Q: What does r²SCAN give for the (100) surface of Y3Co2Ge4 (space group C2/m) (ending in Ge over Y and, on the other side, ending in Y over Ge)?
A: The avg. surface energy γs is 1.32 J m⁻² and the average isotropic surface stress (positive = tensile) is 1.2 N/m.

Task: estimate the DD-RSH-CAM result for a fluorine interstitial in trirutile Li2GeF6.
Answer: (0/+) CTL above the VBM 3.02 eV, (0/+) CTL below the CBM 10.65 eV, (−/0) CTL above the VBM 6.65 eV and (−/0) CTL below the CBM 7.03 eV

Q: What does r2SCAN+rVV10 give for ZnSbO2Cl (space group P21/m)?
A: The area-normalized exfoliation energy is 35.6 meV/Å^2, the energy cost per atom of exfoliating a layer is 101 meV/atom, the interlayer binding energy without relaxation of the isolated layer is 44.4 meV/Å^2 and the monolayer ionization potential is 7.62 eV.

Task: estimate the r2SCAN with HSE06 band edges result for a copper antisite on the scandium site in delafossite CuScO2 (space group R-3m, No. 166) (in the growth limit that most favours this defect) (remark: further charges may be stable).
Answer: midgap formation energy 0.04 eV

Q: What does r2SCAN with HSE06 band edges give for a vacancy on the oxygen sublattice in Pb3ZrTi2O9 (space group Cm, No. 8) (2a position with (x, y, z) = (0.12, 0, 0.66)) (remark: further charges may be stable)?
A: The emission linewidth at room temperature for hole capture by the 0 charge state is 0.52 eV.

Q: What does r²SCAN give for NiV4S8(20-1) (space group C2/m, No. 12) (top layer half a plane of Ni, then S, 2 S, S and V)?
A: The work function is 5.39 eV.

Task: estimate the r2SCAN with HSE06 band edges result for boron substituting for carbon in 8H-SiC (space group P6_3mc, No. 186) (Wyckoff position 2b at (1/3, 2/3, 0.22), growth conditions that minimize the defect formation energy).
Answer: midgap formation energy 1.61 eV

Task: estimate the r²SCAN result for Mg2Sn3O8(11-20) (space group P6_3mc, No. 186) (top layer O, then half a plane of Sn2O2 and Mg2SnO4).
Answer: E_surf 1.61 J m⁻²

Task: estimate the r²SCAN result for a neutral vacancy on the rhodium sublattice in Zr6Rh7Al16 (space group Fm-3m, No. 225) (under Rh-rich growth conditions, 4a site at x = 0, y = 0, z = 0).
Answer: formation energy E_f 3.15 eV

Task: estimate the r2SCAN+rVV10 with HSE06 band edges result for europium substituting for platinum in 1T-PtS2 (in the growth limit that most favours this defect) (remark: further charges may be stable).
Answer: formation energy in the -2 charge state with the Fermi level at the valence band maximum 3.89 eV

Q: What does r2SCAN+rVV10 with HSE06 band edges give for tantalum substituting for indium in InAs (remark: further charges may be stable)?
A: The number of unpaired electrons (q = +2) is 0.00 and the number of unpaired electrons (q = +1) is 1.

Q: What does DD-RSH-CAM give for lithium substituting for mercury in HgCd3Te4 (space group P-4m2, No. 115) (remark: further charges may be stable)?
A: The (−/+) CTL above the VBM is 0.13 eV and the (−/+) CTL below the CBM is 1.31 eV.

Q: What does r2SCAN with HSE06 band edges give for interstitial Ta in MgTa2O6 (space group Pbcn) (remark: further charges may be stable)?
A: The number of unpaired electrons (q = -3) is 2.

Task: estimate the DD-RSH-CAM result for a magnesium antisite on the aluminum site in MgAl2O4 spinel (remark: further charges may be stable).
Answer: zero-phonon line for electron capture in charge state 0 6.89 eV, Franck-Condon shift dFC for capture of an electron by a center of charge 0 1.72 eV, avg. phonon energy (e⁻ capture at q = 0) 71 meV, lower limit on the Huang–Rhys factor for electron capture by a center of charge 0 24.2, classical electron capture barrier ΔEb (initial charge 0) 3.90 eV and emission peak energy for radiative electron capture in charge state 0 5.17 eV

Q: What does HSE give for BeSiSb2(110) (space group I-42d, No. 122) (top layer Sb, then BeSi, from the bulk band edges)?
A: The electron affinity (EA) is 4.05 eV.

Task: estimate the r²SCAN result for SrMnRuAs2(103) (space group I-4m2, No. 119) (top layer half a plane of Mn, then As).
Answer: work function 3.57 eV